{"compound": "FeNiSi2O6", "space_group": "R-3, No. 148", "method": "LDA", "remark": "doubtful", "DOS within ~0.2 eV of EF [states/eV per atom]": 0.856, "spin polarisation of the electronic states near the Fermi level [%]": -45.28, "largest local magnetic moment (spin contribution) [Bohr magnetons]": 3.427}
{"compound": "Hf2Zr2C3N", "space_group": "R-3m, No. 166", "system": "(0001) in-plane biaxial strain of +2.4%", "method": "PET-OMat-S (machine-learned potential)", "volume [Å^3/atom]": 13.0}
{"compound": "IrPt2NiSi4", "space_group": "Pm", "system": "+1.5% biaxial strain in the (100) plane", "method": "LDA", "a-axis lattice constant [Å]": 5.289, "unit-cell edge length b [Å]": 3.537, "lattice constant c [Å]": 5.973, "theoretical density [g/cm^3]": 11.20, "average nearest-neighbor distance [Å]": 2.370, "shortest Ni–neighbor distance in the first coordination shell [Å]": 2.353}
{"compound": "WMo3N2", "space_group": "Cm", "system": "-1.5% biaxial strain in the (001) plane", "method": "r²SCAN", "a-axis lattice constant [Å]": 9.002, "unit-cell edge length b [Å]": 4.181, "lattice constant c [Å]": 8.535, "theoretical density [g/cm^3]": 11.62, "average nearest-neighbor distance [Å]": 2.100, "shortest Mo–neighbor distance in the first coordination shell [Å]": 2.092}
{"compound": "L12 Pd3Au", "space_group": "Pm-3m", "system": "-1% biaxial strain in the (110) plane", "method": "PW91", "remark": "doubtful", "mean Fermi velocity ⟨vF⟩ [10⁵ m/s]": 2.490}
{"compound": "CuZnAlBi2", "space_group": "Pmmm, No. 47", "method": "PBE+D3(BJ)", "volume [Å^3/atom]": 23.0}
{"compound": "ordered PbGe0.5Sn0.5", "space_group": "P3m1, No. 156", "method": "PBEsol", "remark": "doubtful: it includes the strain energy of another functional's geometry", "formation energy [eV/atom]": 0.26}
{"compound": "BiSbSeTe2", "system": "freestanding sheet", "method": "HSE03", "calculated smallest direct gap [eV]": 1.319}
{"compound": "ordered Sn0.125Si0.375Ge0.5", "space_group": "P-43m, No. 215", "system": "-2.25% (111) biaxial strain, out-of-plane dimension fixed", "method": "r2SCAN+rVV10", "calculated VBM–CBM gap [eV]": 0.34}
{"compound": "zinc-blende beryllium sulfide", "space_group": "F-43m, No. 216", "system": "under uniaxial strain of -3% in the [001] direction", "method": "PBE", "lowest zone-center optical phonon frequency (negative if imaginary) [cm⁻¹]": 564.2, "mean high-frequency relative permittivity": 5.290, "n∞ (orientational average)": 2.300, "extraordinary minus ordinary refractive index": -0.028}
{"compound": "tungsten disulfide (WS2)", "space_group": "P6_3/mmc, No. 194", "system": "+1.5% [1-100] uniaxial strain, lateral dimensions fixed", "method": "PBE+D3(BJ)", "calculated VBM–CBM gap [eV]": 0.89, "lab value": "unstrained WS2 (2H, P63/mmc): band gap = 1.3 eV (bulk)"}
{"compound": "alpha-silicon nitride", "space_group": "P31c, No. 159", "system": "(0001) in-plane biaxial strain of +1%", "method": "GFN1-xTB (tight binding)", "remark": "doubtful", "hole effective mass mh* harmonically averaged over directions [mₑ]": 2.513}